Simulation summary

Compound & Space group & Method & Result \\
\hline
rhombohedral MnPS3 (manganese phosphorus trisulfide) & R-3 & r2SCAN+rVV10 & Mn root mean square displacement (1D RMSD) at 0 K 0.053 Å; P root mean square displacement (1D RMSD) at 0 K 0.046 Å; S root mean square displacement (1D RMSD) at 0 K 0.054 Å \\
Ca3MoO6 & P21/c & DFT (r2SCAN) & Ca root mean square displacement (1D RMSD) at 0 K 0.049 Å; Mo root mean square displacement (1D RMSD) at 0 K 0.032 Å; O root mean square displacement (1D RMSD) at 0 K 0.060 Å \\
karrooite (magnesium dititanate) & - & DFT (r2SCAN) & Mg root mean square displacement (1D RMSD) at 0 K 0.049 Å; Ti root mean square displacement (1D RMSD) at 0 K 0.039 Å; O root mean square displacement (1D RMSD) at 0 K 0.055 Å \\
β′-Ni2TiAl & - & DFT (r2SCAN) & Ni root mean square displacement (1D RMSD) at 0 K 0.048 Å; Ti root mean square displacement (1D RMSD) at 0 K 0.041 Å; Al root mean square displacement (1D RMSD) at 0 K 0.048 Å \\
Gd3MoO7 & P212121 & r2SCAN+U & Gd root mean square displacement (1D RMSD) at 0 K 0.032 Å; Mo root mean square displacement (1D RMSD) at 0 K 0.031 Å; O root mean square displacement (1D RMSD) at 0 K 0.058 Å \\
monoclinic Li8Bi2PdO10 (lithium bismuth palladium oxide) & C2/m & DFT (r2SCAN) & Li root mean square displacement (1D RMSD) at 0 K 0.089 Å; Bi root mean square displacement (1D RMSD) at 0 K 0.027 Å; Pd root mean square displacement (1D RMSD) at 0 K 0.035 Å; O root mean square displacement (1D RMSD) at 0 K 0.060 Å \\
Mn2Ge3O8 & C2/m & r2SCAN+U & Mn root mean square displacement (1D RMSD) at 0 K 0.042 Å; Ge root mean square displacement (1D RMSD) at 0 K 0.034 Å; O root mean square displacement (1D RMSD) at 0 K 0.051 Å \\
gasparite-(Ce) (cerium arsenate) & - & r2SCAN+U & Ce root mean square displacement (1D RMSD) at 0 K 0.034 Å; As root mean square displacement (1D RMSD) at 0 K 0.035 Å; O root mean square displacement (1D RMSD) at 0 K 0.061 Å \\